* Hf-substituted perovskite SrTiO3 (1 Hf on Ti sites per 4 formula units), coherent epitaxial (001) film on SrMoO3, P1 symmetry, pseudocubic a ≤ b, single-domain state at 0 K and constant strain: GGA-PBEsol (remark: the same calculation in r2SCAN+rVV10 missed its lab check; for one orientation of the dopants; the cell is polar, so this may be a frozen ferroelectric's response; omits the quantum motion that keeps real SrTiO3 non-polar) effective dielectric constant perpendicular to the film plane over a ±1 MV/cm field range 53.8, polarisation response to a 1 MV/cm field normal to the film, in the less polarisable sense 4.08 μC/cm2, out-of-plane energy storage density at 1 MV/cm (stiffer polarity) 1.99 J/cm³